Task: estimate the mBEEF result for VRe (No. 221).
Answer: density of electronic states g(E) within roughly 0.2 eV on either side of the Fermi level 0.455 states/eV per atom and mean Fermi speed 5.216 10⁵ m/s

Q: What does r²SCAN give for Ag2CaSnSe4 (No. 121)?
A: The electron effective mass m* is 0.18 m_0.

Q: What does GGA-PBEsol give for skutterudite IrSb3 (under biaxial strain of -1.6% in the (111) plane)?
A: The calculated minimum direct band gap is 0.204 eV.

Task: estimate the SCAN result for MgZrIrIn (F-43m).
Answer: ΔH_f -0.67 eV atom⁻¹

Task: estimate the HSE03 result for Sr3InO (No. 221) (under biaxial strain of +2% in the (001) plane).
Answer: calculated band gap 0.00 eV

Task: estimate the PET-OMAD-S (machine-learned potential) result for GaB3P4 (No. 8).
Answer: Voigt–Reuss–Hill shear modulus 96.68 GPa, Young's modulus E in the Hill approximation 233.7 GPa, Γ-point frequency of the computational cell's topmost phonon branch 734.0 1/cm, ΔH_mix relative to BP (P63mc) and GaP (P63mc) 185.4 meV per atom, Poisson's ratio from the Hill-averaged bulk and shear moduli 0.208 and calculated Vickers hardness (empirical relation) 14.60 GPa

Task: estimate the GGA-PBEsol result for ScGaAl2O6 (No. 160).
Answer: electron effective mass m* 0.43 m_0

Task: estimate the HSE result for ordered AlAs0.5Sb0.5 (No. 115) (+2.4% (001) biaxial strain, out-of-plane dimension fixed).
Answer: calculated minimum direct band gap 1.312 eV, E_strain 12.96 meV per atom and mean in-plane stress σ_∥ (positive = tensile) 3.193 GPa

Q: What does PET-OMat-S (machine-learned potential) give for LaPd5Al2 (No. 139)?
A: The volume per atom is 16.9 Å^3/atom.

Q: What does B3LYP give for Rb2NaGaI4 (P2/m) (at 2 GPa)?
A: The calculated minimum direct band gap is 4.267 eV.

Q: What does r2SCAN+SOC give for GaGe5 (No. 187)?
A: The density of electronic states g(E) within roughly 0.2 eV on either side of the Fermi level is 0.434 states/eV per atom.

Task: estimate the SCAN+rVV10 result for PdPt2TeS5 (No. 8).
Answer: ΔH_mix relative to Pt3TeS5 (Cm) and Pd3TeS5 (Cm) -5.287 meV per atom

Task: estimate the r²SCAN result for ordered In0.2Al0.8P (No. 160).
Answer: ΔH_f -0.65 eV atom⁻¹

Task: estimate the GGA-PBEsol result for Ta6AgPd3 (No. 38) (at the lattice parameters of Ta6AgAu3).
Answer: density of electronic states g(E) within roughly 0.2 eV on either side of the Fermi level 0.677 states/eV per atom

Q: What does vdW-DF3-opt1 give for Sc4IrPd3 (P4/mmm) (remark: doubtful)?
A: The density of electronic states g(E) within roughly 0.2 eV on either side of the Fermi level is 0.568 states/eV per atom.

Q: What does PET-OMat-S (machine-learned potential) give for Ba2TiMnO6 (Fm-3m) (on the lattice of Ba2ZrMnO6)?
A: The min. optical phonon freq. at Γ (imag. as negative) is -243.3 1/cm.